Computed values

According to DFT (r2SCAN), an O atom (bonded to 1 In, 1 Ga and 1 Zn; 3.55 Å from the defect) at an O vacancy holding one H (charge -1; as H on metal; the missing O was bonded to 1 In, 1 Ga and 2 Zn; nearest metals Zn at 1.9 Å, Zn at 2.1 Å, In at 2.7 Å, Ga at 2.7 Å and Zn at 3.1 Å) in InGaZnO₄ in the amorphous phase (remark: not checked against measurements; a learned potential made the glass; metals trap two of the electrons, and in HSE06 such forms are almost never as stable as charge +1; without the cell's charged background, about 0.2 eV higher per unit of positive charge; with the core hole its sign may differ) has an initial-state O 1s core-level binding energy shift relative to the O average in the defect-free film of -0.83 eV and an initial-state oxygen 1s core-electron binding energy minus that of the same atom without the defect of -0.14 eV.
According to DFT (r2SCAN), an O atom (neighbours Zn at 1.86 Å (which has 3 O), Zn at 2.03 Å (5 O), In at 2.18 Å (6 O), In at 2.22 Å (6 O); 3.01 Å from the defect) at an O vacancy holding one H (charge +1; as H on metal; the missing O was bonded to 1 Ga and 2 Zn; nearest metals Ga at 1.9 Å, Zn at 2.0 Å, Zn at 2.3 Å, In at 3.0 Å and Ga at 3.4 Å) in In-Ga-Zn oxide (amorphous, 5:1:3 metal atomic ratio) (remark: not checked against measurements; a learned potential made the glass; without the cell's charged background, about 0.2 eV higher per unit of positive charge; with the core hole its sign may differ) has an initial-state O 1s core-level binding energy shift relative to the O average in the defect-free film of 0.30 eV and an initial-state oxygen 1s core-electron binding energy minus that of the same atom without the defect of 0.46 eV.